Simulation summary

| Compound | Symmetry | Theory | Result |
|---|---|---|---|
| Fe19Ga3GeTe4 | Pmm2 | r2SCAN | maximum local moment m_max 2.90 μB; magnetisation μ0M 1.48 T; Fermi-level spin polarization magnitude 28 %; energy of the lowest non-ferromagnetic order relative to the ferromagnetic state 53 meV per magnetic atom |
| Al4Si3O12 | Cmcm | r²SCANh | theoretical direct gap Eg^dir 6.24 eV; crystal density 3.68 g/cm^3; signed distance to the hull of all other phases (positive above) 100 meV/atom |